Simulation summary

rev-vdW-DF2 run on (NH2 + H)/Si(100)-(2×1) with one pair on every dimer and all pairs oriented alike along the row, band of the Si-H stretch of SiH bonded to three Si (4 modes per cell), computational cell 1.2 nm² in area finished: intensity-weighted mean harmonic frequency = 2051 cm^-1
r²SCAN+rVV10 run on (101) surface of α-cristobalite SiO2 with 4.9 Q³ silanols/nm², band of the bend of OH bonded to Si (mixed with the motion of the slab's own bonds; the higher in wavenumber of 2 such; one mode per cell) at the reacting site before the step O-H* + Si(nPr)Cl3 → O-Si(nPr)Cl2* + HCl, computational cell 1.6 nm² in area (remark: such values missed their lab check in r2SCAN+rVV10) finished: ν̃_harm = 981 cm^-1
rev-vdW-DF2 run on (0001) face of beta-Si3N4 carrying 6.0 NH2 sites and 6.0 NH sites per nm², band of the symmetric N-H stretch of hydrogen-bonded NH2 bonded to Si (the higher in wavenumber of 2 such; 2 modes per cell) at the reacting site after the step N-MoF5* + NH3 → N-MoF4(NH2)* + HF (earlier: MoF6 binds at N-H and loses F as HF; one surface proton had also moved), computational cell 1.5 nm² in area (remark: such values missed their lab check in r2SCAN+rVV10; the product may have lower forms) finished: intensity-weighted mean harmonic frequency = 3418 cm^-1
r2SCAN run on ordered Hf0.5Zr0.5O2 [Pc, no. 7], Si–H defect pair (Si_Hf–H_i), polar orthorhombic phase, Hf and Zr in alternate (001) planes, charge +1, C1 symmetry, local vibrational mode: the highest of 2, mainly a stretch of O-H (remark: the structure may be metastable in r2SCAN) finished: ν_harm = 3516 cm^-1, wavenumber ν̃ in the harmonic approximation for ²H on the defect's H site = 2556 cm^-1, ¹⁸O-labelled mode wavenumber in the harmonic approximation (label replacing one ¹⁶O at 0.98 Å from the H of the defect) = 3505 cm^-1
RPBE at r²SCAN's lattice run on c-In2O3, Ga–H defect pair (Ga_In–H_i), charge +1, C1 symmetry, local vibrational mode: the highest of 4, mainly a stretch of O-H (remark: rough, as the stretch pulls hard on its neighbours) finished: ν_harm = 3267 cm^-1
r2SCAN run on diamond-cubic Ge [Fd-3m], Si on Ge's site next to interstitial H, at the measured lattice, charge +1, C3v symmetry, local vibrational mode: the 2nd highest of 4, 2-fold degenerate finished: ν_harm = 404 cm^-1, harmonic wavenumber for a supercell of 64 lattice sites with single-k-point sampling = 411 cm^-1, wavenumber ν̃ in the harmonic approximation for ²H on the defect's H site = 402 cm^-1, harmonic frequency with the defect's ²⁸Si replaced by ³⁰Si = 394 cm^-1
HSE06 at r²SCAN's lattice run on HfO2 [Pca21, no. 29], F–H defect pair (F_O–H_i), charge 0, at a 3-fold site of O, C1 symmetry, local vibrational mode: the highest of 3 finished: ν_harm = 1578 cm^-1
PBEsol at r²SCAN's lattice run on ZB GaAs, N–H defect pair (N_As–H_i), charge +1, C3v symmetry, local vibrational mode: the highest of 4, mainly a stretch of N-H finished: harmonic wavenumber for a supercell of 64 lattice sites with single-k-point sampling = 3231 cm^-1